First-principles data

Crystal; Space group; Case; Method; Remark; Result; experiment
RbCsSc2Te4; P-6m2, no. 187; -; r2SCAN; -; direction-averaged hole mass m_h (harmonic mean) 0.376 m0; -
RbNa2TeH; P4/mmm, no. 123; -; HSE06; -; formation energy per atom -0.63 eV per atom; -
LaPtGe2Si; I4mm, no. 107; using the LaNiGe2Si cell parameters; MS0; -; DOS near E_F (about ±0.2 eV) 0.252 states/eV per atom; -
Ba2CuO3; Immm, no. 71; -; HISS; without LO-TO splitting; maximum zone-center phonon frequency (no LO-TO splitting) 483 1/cm; -
Fr2NbSeBr5; I4mm, no. 107; -; r2SCAN+D3(BJ)-ATM; -; electron effective mass m* 1.60 m0; -
CdSiF6; R-3, no. 148; biaxial ε_∥ = -1%, (10-10) plane; PBEsol; without LO-TO splitting; maximum zone-center phonon frequency (no LO-TO splitting) 690 1/cm; -
SrAgSi; I-4m2, no. 119; -; PET-MAD-S 1.6 (machine-learned potential); -; lowest Γ-point phonon frequency excluding acoustic modes (imaginary reported as negative) 75.90 1/cm; -
PtGeSi; P4/nmm, no. 129; -; SevenNet-0 (machine-learned potential); -; formation energy per atom -0.43 eV per atom; -
CoCuAl2; P4/mmm, no. 123; -; PBEsol; -; volume per atom 12.0 Å³ per atom; -
W2V3; Fmmm, no. 69; -; PBEsol; -; volume per atom 14.1 Å³ per atom; -
Sc3Pt2Al; Immm; -3% biaxial strain in the (001) plane, other dimensions held; PBEsol; -; "DOS near E_F (about ±0.2 eV) 0.614 states/eV per atom; energy relative to the unstrained structure 28.18 meV atom⁻¹; mean in-plane normal stress in the tension-positive convention -8.857 GPa"; -
Ta2ZrSi6; C222, no. 21; -; r2SCAN; -; DOS near E_F (about ±0.2 eV) 0.203 states/eV per atom; -
ZnGa2SiAs4; I-42m, no. 121; biaxial ε_∥ = +2%, (100) plane; r2SCAN; without LO-TO splitting; maximum zone-center phonon frequency (no LO-TO splitting) 374 1/cm; -
BaAsSi; P-6m2, no. 187; -; HSE06; doubtful: it includes the strain energy of another functional's geometry; formation energy per atom -0.54 eV per atom; -
C; Fd-3m, no. 227; applied [110]–[001] shear of +4.5%; r2SCAN; without LO-TO splitting; maximum zone-center phonon frequency (no LO-TO splitting) 1384 1/cm; unstrained C (diamond, Fd-3m): highest zone-centre phonon = 1332 cm⁻¹ (single crystal, T2g, Raman)
Al4N3P; P-43m, no. 215; -; PBEsol; without LO-TO splitting; maximum zone-center phonon frequency (no LO-TO splitting) 579 1/cm; -